| Crystal | Case | Theory | Remark | Reaction energy per molecule (from the uncoated surface and the gas, negative if favourable) [eV] |
|---|---|---|---|---|
| bare Ag(111) | ordered monolayer of the phosphonic acid C11H25O4P (R-PO(OH)2 → RPO3H* + ½ H2, R = 11-hydroxyundecyl), 3.47 molecules per nm², 1 per cell | optB88-vdW on rev-vdW-DF2 geometries | not checked against measurements | -2.51 |